DFT results

Task: estimate the DFT (r2SCAN) result for Ta4Nb2Mo5W in I4/mmm.
Answer: mean density of states in a window of roughly ±0.4 eV centred on EF 0.720 states/eV per atom, highest Γ-point phonon frequency of the simulation cell 253.8 cm-1 and ΔE_mix vs. P4/mmm Ta2NbMo3 and P4/mmm Ta2NbW3 0.079 meV/atom

Task: estimate the optB88-vdW result for TaSnSe4 in P2/m.
Answer: mean density of states in a window of roughly ±0.4 eV centred on EF 0.362 states/eV per atom

Q: What does DFT (r2SCAN) give for Sr2CuO3 in Immm?
A: The mean density of states in a window of roughly ±0.4 eV centred on EF is 0.120 states/eV per atom.

Task: estimate the r2SCAN+D3(BJ) result for CdHgO2 in Pmmn.
Answer: mean density of states in a window of roughly ±0.4 eV centred on EF 0.269 states/eV per atom and highest Γ-point phonon frequency of the simulation cell 384.8 cm-1